{"formula": "beta-zirconium nitride bromide", "case": "self-trapped electron polaron", "xc": "r2SCAN+rVV10", "remark": "no self-trapped carrier was found", "EST [eV]": 0.00}
{"formula": "monoclinic indium gallium zinc oxide", "sg": "No. 10", "case": "Al on the Zn site adjacent to Al on the Ga site, ordered alloy", "xc": "r²SCAN", "binding energy of the complex (positive means attraction) for (Al_Ga–Al_Zn)⁺ from Al_Ga⁰ + Al_Zn⁺ [eV]": 0.00}